{"formula": "TiNiCu2", "sg": "F-43m", "xc": "RPA@r²SCAN", "ΔE (vs. P4/nmm phase) [meV atom⁻¹]": 25.30}
{"formula": "FeRu6Sb", "sg": "P4/mmm", "xc": "PET-OMat-S (machine-learned potential)", "lowest zone-centre optic mode frequency (negative when imaginary) [cm⁻¹]": 83.16}
{"formula": "LaY2Co2B2P3", "sg": "I4/mmm", "xc": "PBEsol+DMFT", "computed bandgap energy [eV]": 0.00}
{"formula": "Mn2Co3Si", "sg": "P63/mmc", "xc": "PBEsol", "elastic stiffness coefficient c13 [GPa]": 106.0, "elastic stiffness coefficient c33 [GPa]": 289.2, "elastic stiffness coefficient c44 [GPa]": 70.56, "largest atomic spin magnetic moment [μ_B]": 3.179, "Hill-averaged Poisson ratio": 0.311, "polycrystalline longitudinal sound velocity [km s⁻¹]": 5.968}